First-principles data

r2SCAN run on Ta6Ga5 (P63/mmc), neutral Ga interstitial, 44-atom cell finished: greatest distance moved by any host atom = 0.423 angstrom